Relaxed structures from a DFT study of Cd on Zn's site at the threading mixed (a+c) dislocation in ZnO (P63mc)

They can include metastable forms and reference structures, such as a clean host or a free molecule. Learned potentials proposed many of the starting structures, and made any amorphous part.

The defect in the dipole's cell (CdO336Zn335), relaxed in r2SCAN:
672
Lattice="19.4025 -19.5811 2.2742 19.1206 19.5811 -3.3933 0 0 10.4225" pbc="T T T"
O 21.898 9.3 -1.96
O 17.112 12.098 -2.008
O 23.557 12.126 -1.988
O 15.65 14.98 -1.953
O 20.352 12.103 -1.926
Zn 28.363 7.483 -1.768
O 18.912 14.913 -1.821
O 22.142 14.927 -1.816
Zn 13.822 10.266 -1.653
Zn 26.733 10.248 -1.611
O 17.661 17.724 -1.607
O 20.875 17.716 -1.604
Zn 15.412 7.345 -1.51
Zn 15.475 13.064 -1.46
Zn 26.883 4.747 -1.365
Zn 25.155 7.486 -1.424
Zn 17.025 10.205 -1.422
Zn 23.517 10.261 -1.386
Zn 25.187 13.057 -1.402
Zn 18.692 7.415 -1.308
Zn 21.949 7.457 -1.278
Zn 20.28 10.227 -1.327
Zn 18.721 13.015 -1.297
Zn 21.964 13.04 -1.281
Zn 17.279 15.822 -1.175
Zn 20.509 4.665 -1.102
Zn 23.728 4.688 -1.143
Zn 20.528 15.825 -1.123
Zn 35.752 0.898 -0.976
Zn 28.876 2.111 -1.037
Zn 32.561 1.287 -0.948
Zn 25.726 1.938 -0.906
Zn 19.276 18.619 -0.89
Zn 30.634 -0.461 -0.766
Zn 19.349 1.902 -0.82
Zn 22.543 1.905 -0.831
O 32.908 4.763 -0.671
Zn 21.312 -0.889 -0.486
Zn 24.495 -0.879 -0.515
Zn 27.626 -0.776 -0.524
O 8.454 1.94 -0.516
O 11.652 1.885 -0.532
Zn 34.6 3.756 -0.435
O 7.221 4.706 -0.287
Zn 26.534 -3.662 -0.169
Zn 13.008 0.555 -0.217
O 31.861 -4.487 -0.12
O 10.552 4.624 -0.125
O 9.03 7.477 -0.082
Cd 29.919 -3.427 -0.018
Zn 3.652 0.914 0.03
Zn 6.85 0.929 0.012
Zn 10.028 0.874 -0.001
O 29.87 4.764 0.022
O 10.696 10.318 0.06
Zn 28.366 -6.435 0.153
Zn 17.027 -3.749 0.151
Zn 5.587 3.732 0.245
O 12.306 7.384 0.172
O 28.266 7.528 0.198
Zn 8.834 3.712 0.307
O 13.873 10.294 0.343
Zn 31.571 3.98 0.415
O 13.955 4.403 0.355
Zn 7.365 6.54 0.436
O 26.664 10.293 0.357
Zn 31.647 -6.367 0.491
Zn 12.125 3.569 0.517
O 15.472 7.355 0.489
O 25.118 7.485 0.544
O 15.516 13.107 0.531
O 12.342 -4.738 0.64
O 26.853 4.705 0.602
Zn 10.594 6.467 0.606
Zn 29.939 6.624 0.618
O 17.058 10.227 0.566
O 23.484 10.284 0.587
O 25.125 13.113 0.571
Zn 15.58 -6.586 0.688
O 33.843 -1.743 0.68
O 18.718 7.403 0.678
O 21.947 7.445 0.698
O 20.281 10.242 0.653
O 18.727 13.054 0.686
O 21.936 13.082 0.697
O 10.743 -7.499 0.804
O 17.247 4.546 0.779
O 23.74 4.646 0.831
Zn 12.23 9.278 0.8
Zn 28.334 9.378 0.817
O 17.283 15.883 0.813
Zn 33.396 -3.67 0.904
O 28.967 1.956 0.939
O 20.529 4.621 0.883
Zn 13.823 6.323 0.94
O 20.502 15.882 0.86
Zn 14.045 -3.94 1.048
O 35.758 0.993 1.009
O 32.567 1.319 1.026
Zn 13.815 12.184 0.972
O 25.786 1.852 1.078
Zn 26.774 6.596 1.084
Zn 15.404 9.257 1.078
Zn 25.124 9.352 1.131
O 19.24 18.685 1.089
O 7.592 -7.472 1.189
Zn 12.422 -6.601 1.223
O 9.297 -4.695 1.213
O 30.613 -0.641 1.183
O 16.165 1.717 1.185
O 19.373 1.828 1.166
O 22.58 1.845 1.153
Zn 28.491 3.836 1.16
Zn 17.076 12.097 1.213
Zn 17.076 6.468 1.258
Zn 23.579 6.539 1.324
Zn 18.659 9.294 1.254
Zn 21.91 9.325 1.276
Zn 20.34 12.101 1.304
Zn 23.567 12.13 1.251
Zn 15.59 14.94 1.261
Zn 10.819 -9.351 1.404
Zn 35.499 -0.931 1.409
Zn 15.578 3.622 1.359
Zn 20.345 6.522 1.377
Zn 18.886 14.884 1.405
Zn 22.126 14.905 1.418
O 6.202 -4.639 1.472
O 11.33 -1.955 1.517
O 21.34 -0.963 1.498
O 24.544 -0.955 1.465
O 27.718 -0.931 1.45
Zn 25.365 3.742 1.477
O 34.525 3.867 1.52
O 14.923 -1.378 1.557
O 18.119 -1.024 1.561
Zn 32.493 -0.668 1.577
Zn 18.897 3.723 1.557
Zn 22.158 3.735 1.582
Zn 17.643 17.663 1.62
Zn 20.852 17.677 1.625
Zn 9.252 -6.58 1.706
O 8.166 -1.827 1.658
O 12.966 0.584 1.738
Zn 10.946 -3.844 1.766
O 23.354 -3.75 1.786
O 26.631 -3.75 1.828
O 4.964 -1.835 1.752
Zn 27.45 1.006 1.785
Zn 30.7 1.498 1.779
Zn 34.225 1.95 1.813
O 20.134 -3.762 1.864
Zn 17.82 0.902 1.929
Zn 20.993 0.944 1.9
Zn 24.207 0.954 1.862
O 20.137 -14.893 2.041
O 23.356 -14.885 1.96
O 21.905 -6.547 2.035
O 25.149 -6.535 2.005
O 10.047 0.95 1.971
O 3.673 0.959 2.011
O 6.877 0.981 1.991
O 21.9 -12.117 2.117
O 25.148 -12.098 2.086
O 23.57 -9.326 2.103
O 26.834 -9.303 2.145
O 28.423 -6.476 2.144
O 16.966 -3.886 2.112
Zn 7.825 -3.717 2.091
Zn 14.85 0.629 2.107
O 20.342 -9.344 2.214
O 18.693 -6.596 2.231
Zn 4.633 -3.723 2.232
O 29.992 -3.665 2.191
Zn 22.96 -1.851 2.213
Zn 26.158 -1.844 2.199
Zn 29.39 -1.723 2.232
O 5.611 3.779 2.23
Zn 19.849 -18.697 2.347
O 16.982 -14.833 2.251
O 18.692 -12.096 2.294
Zn 19.764 -1.861 2.276
Zn 13.049 -1.46 2.34
Zn 9.826 -0.976 2.345
O 31.382 3.669 2.263
O 8.877 3.779 2.297
Zn 16.583 -1.977 2.376
Zn 6.587 -0.923 2.43
O 7.387 6.579 2.419
Zn 21.768 -15.881 2.549
O 17.115 -9.336 2.491
O 31.696 -6.348 2.494
Zn 21.768 -4.647 2.528
Zn 24.99 -4.628 2.496
Zn 3.364 -0.938 2.479
O 12.207 3.673 2.52
O 15.485 -12.083 2.632
Zn 28.284 -4.557 2.646
Zn 33.054 4.639 2.584
O 10.637 6.503 2.594
O 29.856 6.526 2.585
Zn 18.584 -15.905 2.673
Zn 23.536 -13.058 2.682
Zn 25.202 -10.235 2.736
Zn 23.54 -7.442 2.678
Zn 26.778 -7.406 2.713
O 15.489 -6.552 2.653
Zn 18.631 -4.697 2.711
Zn 11.73 1.739 2.687
Zn 2.074 1.852 2.737
Zn 5.281 1.882 2.706
Zn 8.49 1.873 2.716
Zn 20.325 -13.079 2.781
Zn 21.984 -10.267 2.777
Zn 28.441 -10.227 2.839
Zn 20.353 -7.473 2.798
O 12.275 9.282 2.796
O 28.262 9.315 2.784
O 13.919 -9.314 2.91
Zn 30.033 -7.356 2.918
O 13.847 -3.672 2.9
O 33.433 -3.582 2.908
Zn 7.237 4.676 2.938
O 13.878 6.322 2.944
Zn 17.154 -13.044 3.035
Zn 18.783 -10.259 2.97
O 13.864 12.188 2.973
O 12.311 -12.057 3.111
Zn 17.166 -7.474 3.094
Zn 31.625 -4.425 3.089
O 28.359 3.697 3.127
Zn 10.533 4.58 3.086
O 26.699 6.518 3.053
Zn 9.005 7.473 3.137
O 15.444 9.243 3.073
O 25.081 9.314 3.1
O 12.332 -6.512 3.192
Zn 15.505 -4.664 3.201
O 17.11 6.429 3.247
O 18.675 9.277 3.238
O 17.102 12.107 3.205
O 23.556 12.125 3.223
Zn 15.594 -10.251 3.319
Zn 30.049 4.695 3.263
O 23.537 6.483 3.299
O 21.898 9.299 3.252
Zn 10.653 10.326 3.277
O 20.348 12.105 3.285
O 15.609 14.995 3.261
O 10.733 -9.287 3.371
O 35.466 -0.861 3.387
O 15.643 3.544 3.366
O 25.286 3.656 3.45
O 20.34 6.478 3.357
Zn 12.24 7.374 3.38
Zn 28.364 7.479 3.443
O 18.898 14.917 3.392
O 22.137 14.927 3.396
Zn 13.992 -12.997 3.476
O 32.421 -0.606 3.54
O 18.903 3.656 3.547
Zn 13.839 4.401 3.535
Zn 14.005 -7.472 3.558
O 22.12 3.663 3.563
Zn 26.734 10.246 3.6
Zn 13.818 10.281 3.556
O 17.654 17.724 3.606
O 20.871 17.715 3.608
O 9.165 -6.506 3.674
O 10.806 -3.707 3.73
O 30.609 1.338 3.741
Zn 15.411 7.35 3.701
Zn 12.409 -10.221 3.772
O 24.135 0.867 3.842
O 27.352 0.917 3.768
O 34.224 2.081 3.787
Zn 26.888 4.738 3.844
Zn 25.157 7.483 3.786
Zn 17.023 10.211 3.789
Zn 23.517 10.259 3.825
Zn 15.465 13.075 3.756
Zn 25.186 13.056 3.809
Zn 12.511 -4.68 3.89
Zn 33.825 -1.857 3.889
O 17.779 0.829 3.906
O 20.945 0.866 3.879
Zn 18.692 7.417 3.903
Zn 21.951 7.456 3.933
Zn 20.28 10.228 3.885
Zn 18.717 13.017 3.914
Zn 21.963 13.04 3.931
Zn 17.208 4.601 3.988
Zn 17.258 15.824 4.034
Zn 10.841 -7.455 4.05
O 7.736 -3.636 4.063
O 14.771 0.575 4.067
Zn 20.512 4.664 4.109
Zn 23.734 4.682 4.066
Zn 20.521 15.824 4.087
O 4.577 -3.659 4.209
O 22.909 -1.923 4.191
O 26.108 -1.919 4.176
O 29.294 -1.858 4.21
Zn 35.747 0.899 4.236
Zn 28.885 2.093 4.181
O 19.86 -18.64 4.329
O 19.711 -1.936 4.253
O 12.962 -1.325 4.303
O 9.736 -0.883 4.332
Zn 32.542 1.275 4.254
Zn 25.741 1.92 4.302
Zn 19.272 18.618 4.321
Zn 7.634 -7.459 4.434
O 16.585 -2.104 4.353
O 6.515 -0.848 4.41
Zn 16.148 1.852 4.395
Zn 19.352 1.901 4.391
Zn 22.55 1.901 4.381
O 21.775 -15.834 4.529
Zn 9.331 -4.722 4.461
O 21.707 -4.693 4.503
O 24.957 -4.67 4.479
O 3.312 -0.874 4.459
Zn 30.661 -0.53 4.471
O 32.911 4.768 4.536
O 18.569 -15.839 4.649
O 28.285 -4.597 4.648
O 23.538 -13.022 4.66
O 25.205 -10.218 4.717
O 23.516 -7.452 4.655
O 26.791 -7.415 4.7
O 18.535 -4.759 4.677
Zn 6.199 -4.659 4.713
Zn 21.319 -0.892 4.725
Zn 24.513 -0.888 4.697
Zn 27.665 -0.822 4.67
O 2.027 1.908 4.714
O 5.239 1.938 4.685
O 8.454 1.94 4.695
O 11.653 1.885 4.679
O 20.303 -13.041 4.755
O 21.958 -10.25 4.751
O 28.471 -10.211 4.829
O 20.291 -7.488 4.767
Zn 11.25 -2.078 4.758
Zn 14.891 -1.302 4.789
Zn 18.104 -0.914 4.784
Zn 34.594 3.749 4.773
O 18.729 -10.252 4.939
O 30.088 -7.361 4.921
Zn 8.129 -1.879 4.888
O 7.221 4.706 4.925
O 17.1 -13.007 5
Zn 23.332 -3.687 5.009
Zn 26.57 -3.66 5.042
Zn 4.936 -1.872 4.983
Zn 13.009 0.555 4.994
Zn 18.281 -17.74 5.095
O 17.074 -7.512 5.061
O 31.705 -4.408 5.118
Zn 20.136 -3.682 5.096
O 10.552 4.624 5.087
O 9.03 7.478 5.129
Zn 23.395 -14.915 5.194
Zn 25.135 -6.484 5.238
O 15.348 -4.777 5.155
Zn 3.652 0.915 5.241
Zn 6.85 0.929 5.223
Zn 10.029 0.874 5.21
O 29.872 4.773 5.226
Zn 20.2 -14.933 5.28
Zn 25.155 -12.098 5.316
O 15.511 -10.274 5.285
Zn 23.58 -9.298 5.337
Zn 21.915 -6.495 5.271
Zn 29.874 -3.559 5.254
O 10.696 10.319 5.274
O 13.892 -13.05 5.439
Zn 21.938 -12.121 5.356
Zn 26.816 -9.278 5.37
Zn 28.381 -6.443 5.365
Zn 17.029 -3.75 5.362
O 12.306 7.385 5.383
O 28.266 7.532 5.408
Zn 17.074 -14.899 5.498
Zn 18.761 -12.115 5.538
Zn 20.381 -9.321 5.456
O 13.897 -7.523 5.523
Zn 18.734 -6.541 5.475
Zn 5.587 3.732 5.456
Zn 8.834 3.712 5.518
Zn 31.576 3.994 5.627
O 13.954 4.404 5.566
Zn 7.364 6.54 5.647
O 13.871 10.299 5.551
O 26.663 10.294 5.568
O 12.319 -10.272 5.737
Zn 17.185 -9.348 5.735
Zn 31.623 -6.34 5.684
Zn 12.124 3.569 5.728
O 15.47 7.358 5.699
O 15.509 13.114 5.745
O 26.848 4.715 5.81
Zn 10.594 6.467 5.817
Zn 29.939 6.63 5.829
O 25.116 7.489 5.754
O 17.056 10.231 5.777
O 23.482 10.285 5.798
O 25.124 13.114 5.782
Zn 15.577 -12.135 5.876
Zn 15.58 -6.587 5.899
O 12.342 -4.739 5.851
O 33.83 -1.718 5.889
O 18.716 7.405 5.889
O 21.945 7.448 5.909
O 20.28 10.244 5.864
O 18.724 13.055 5.897
O 21.934 13.082 5.908
O 10.742 -7.5 6.015
O 17.245 4.548 5.99
O 23.736 4.651 6.04
Zn 12.231 9.278 6.011
Zn 28.334 9.382 6.028
O 17.276 15.885 6.021
Zn 33.344 -3.639 6.083
O 20.527 4.622 6.094
O 20.499 15.882 6.07
Zn 14.006 -9.363 6.155
O 35.763 0.995 6.221
O 32.579 1.36 6.225
O 28.963 1.983 6.152
Zn 13.823 6.324 6.151
Zn 13.809 12.188 6.184
Zn 14.046 -3.941 6.258
O 25.778 1.865 6.283
Zn 26.773 6.604 6.295
Zn 15.402 9.26 6.287
Zn 25.123 9.355 6.342
O 19.238 18.685 6.3
Zn 12.419 -12.118 6.356
O 7.592 -7.474 6.4
Zn 12.422 -6.602 6.435
O 9.297 -4.695 6.424
O 30.623 -0.526 6.415
O 16.164 1.718 6.396
O 19.371 1.829 6.377
O 22.577 1.848 6.363
Zn 28.489 3.856 6.368
Zn 17.072 12.102 6.423
Zn 17.075 6.469 6.468
Zn 23.577 6.543 6.535
Zn 18.657 9.297 6.465
Zn 21.908 9.327 6.487
Zn 20.337 12.103 6.516
Zn 23.566 12.131 6.462
Zn 15.574 14.952 6.469
Zn 10.819 -9.353 6.615
O 27.675 -0.895 6.63
Zn 35.494 -0.928 6.623
Zn 15.578 3.623 6.57
Zn 20.344 6.524 6.588
Zn 18.88 14.887 6.614
Zn 22.123 14.906 6.628
O 6.2 -4.639 6.684
O 11.329 -1.955 6.728
O 21.336 -0.962 6.708
O 24.538 -0.95 6.676
Zn 25.362 3.75 6.685
O 34.528 3.88 6.73
O 14.923 -1.377 6.768
O 18.119 -1.023 6.772
Zn 32.501 -0.627 6.797
Zn 18.895 3.724 6.768
Zn 22.156 3.737 6.792
Zn 17.639 17.663 6.83
Zn 20.85 17.677 6.836
Zn 9.252 -6.581 6.917
O 8.165 -1.828 6.869
O 12.965 0.583 6.949
Zn 10.946 -3.845 6.977
O 23.349 -3.75 6.993
O 26.606 -3.732 7.029
O 4.962 -1.836 6.963
Zn 27.443 1.029 6.989
Zn 30.704 1.533 6.998
Zn 34.236 1.963 7.022
O 18.231 -17.672 7.072
O 20.132 -3.761 7.075
Zn 17.819 0.902 7.14
Zn 20.991 0.945 7.11
Zn 24.206 0.958 7.07
O 23.356 -14.884 7.171
O 21.905 -6.548 7.247
O 25.151 -6.534 7.219
O 10.046 0.949 7.182
O 3.673 0.958 7.222
O 6.877 0.98 7.202
O 20.136 -14.893 7.252
O 21.9 -12.117 7.328
O 25.148 -12.097 7.296
O 23.57 -9.325 7.314
O 28.426 -6.486 7.349
O 16.966 -3.886 7.323
Zn 7.824 -3.718 7.302
O 29.963 -3.638 7.284
Zn 29.37 -1.69 7.305
Zn 14.85 0.63 7.318
O 20.341 -9.345 7.426
O 26.833 -9.301 7.355
O 18.694 -6.596 7.442
Zn 4.63 -3.724 7.443
Zn 22.956 -1.851 7.42
Zn 26.155 -1.829 7.422
O 5.611 3.778 7.441
O 16.978 -14.837 7.462
O 18.691 -12.098 7.505
Zn 19.762 -1.861 7.486
O 31.38 3.69 7.471
O 8.877 3.778 7.508
Zn 19.847 -18.696 7.558
Zn 16.583 -1.976 7.587
Zn 13.049 -1.461 7.55
Zn 9.826 -0.977 7.556
Zn 6.586 -0.923 7.641
O 7.387 6.577 7.631
O 17.115 -9.336 7.702
O 31.687 -6.346 7.687
Zn 21.766 -4.647 7.739
Zn 24.982 -4.625 7.708
Zn 3.362 -0.939 7.69
O 12.207 3.672 7.731
Zn 21.767 -15.881 7.76
O 15.486 -12.082 7.842
Zn 28.263 -4.552 7.799
Zn 33.058 4.643 7.798
O 10.636 6.502 7.804
O 29.855 6.532 7.796
Zn 18.583 -15.905 7.884
Zn 23.536 -13.058 7.892
Zn 25.202 -10.234 7.947
Zn 23.541 -7.441 7.889
Zn 26.781 -7.405 7.931
O 15.49 -6.551 7.864
Zn 18.631 -4.697 7.922
Zn 11.729 1.738 7.898
Zn 2.075 1.851 7.948
Zn 5.281 1.881 7.917
Zn 8.49 1.872 7.927
Zn 20.325 -13.08 7.992
Zn 21.984 -10.267 7.988
Zn 28.439 -10.226 8.05
Zn 20.353 -7.473 8.01
O 12.273 9.279 8.007
O 28.262 9.318 7.995
O 13.92 -9.312 8.121
Zn 30.028 -7.356 8.138
O 13.847 -3.672 8.11
O 33.426 -3.564 8.087
Zn 7.237 4.675 8.149
Zn 17.153 -13.046 8.245
Zn 18.783 -10.26 8.181
O 13.877 6.32 8.155
O 13.881 12.163 8.183
O 12.313 -12.054 8.322
Zn 17.167 -7.474 8.306
Zn 31.642 -4.436 8.256
O 28.356 3.716 8.336
Zn 10.533 4.579 8.298
O 26.697 6.525 8.264
Zn 9.006 7.471 8.348
O 15.449 9.234 8.283
O 25.081 9.317 8.312
O 12.333 -6.511 8.403
Zn 15.505 -4.663 8.412
O 18.678 9.274 8.449
Zn 15.595 -10.25 8.531
Zn 30.049 4.704 8.478
O 17.111 6.426 8.458
O 23.535 6.487 8.509
Zn 10.652 10.327 8.485
O 10.733 -9.285 8.582
O 35.46 -0.861 8.601
O 15.642 3.544 8.577
O 20.339 6.478 8.568
Zn 12.239 7.372 8.592
Zn 13.994 -12.995 8.688
O 25.281 3.669 8.659
Zn 13.838 4.399 8.746
Zn 14.005 -7.471 8.77
O 32.419 -0.589 8.761
O 18.902 3.656 8.758
O 22.118 3.666 8.773
O 9.165 -6.505 8.885
O 10.806 -3.707 8.941
Zn 12.409 -10.218 8.983
O 27.335 0.954 8.976
O 30.633 1.412 8.976
O 34.236 2.088 8.999
Zn 12.511 -4.679 9.101
Zn 33.812 -1.856 9.103
O 17.776 0.83 9.117
O 20.941 0.867 9.09
O 24.129 0.875 9.052
O 29.223 -1.682 9.249
Zn 17.207 4.6 9.2
Zn 10.841 -7.453 9.261
O 7.735 -3.636 9.274
O 14.77 0.576 9.278
O 4.575 -3.659 9.42
O 22.898 -1.921 9.4
O 26.092 -1.906 9.402
O 19.861 -18.642 9.54
O 19.706 -1.936 9.464
O 12.961 -1.325 9.514
O 9.735 -0.883 9.543
Zn 7.634 -7.458 9.646
O 16.583 -2.104 9.564
O 6.514 -0.848 9.622
Zn 16.147 1.852 9.607
O 21.776 -15.835 9.739
Zn 9.33 -4.722 9.672
O 21.697 -4.694 9.714
O 24.926 -4.672 9.69
O 3.311 -0.874 9.67
O 28.174 -4.639 9.779
O 18.571 -15.838 9.859
O 23.537 -13.025 9.87
O 25.202 -10.223 9.927
O 23.511 -7.455 9.866
O 26.782 -7.428 9.917
O 18.53 -4.76 9.888
Zn 6.198 -4.658 9.924
O 2.027 1.908 9.926
O 5.239 1.938 9.896
O 20.304 -13.041 9.966
O 21.957 -10.252 9.962
O 28.471 -10.213 10.039
O 20.289 -7.488 9.979
Zn 11.249 -2.078 9.969
Zn 14.889 -1.302 10
Zn 18.101 -0.913 9.995
O 18.729 -10.251 10.15
O 30.085 -7.352 10.141
Zn 8.129 -1.879 10.099
O 17.102 -13.003 10.21
Zn 23.314 -3.682 10.224
Zn 4.935 -1.872 10.194
Zn 18.285 -17.739 10.307
O 17.073 -7.512 10.272
Zn 20.129 -3.681 10.308
Zn 23.395 -14.917 10.405
Zn 25.131 -6.485 10.445
O 15.345 -4.776 10.366
Zn 20.202 -14.933 10.491
Zn 25.155 -12.102 10.527
O 15.511 -10.272 10.497
Zn 23.58 -9.3 10.548
Zn 21.913 -6.495 10.482
Zn 21.938 -12.121 10.567
Zn 26.813 -9.287 10.583
Zn 17.079 -14.894 10.709
O 13.893 -13.047 10.651
Zn 18.763 -12.114 10.749
Zn 20.381 -9.321 10.667
O 13.897 -7.522 10.734
Zn 18.733 -6.541 10.687
O 12.319 -10.27 10.948
Zn 17.185 -9.348 10.946
Zn 15.578 -12.134 11.088
Zn 14.007 -9.362 11.367
Zn 12.419 -12.115 11.567
O 18.233 -17.672 12.283
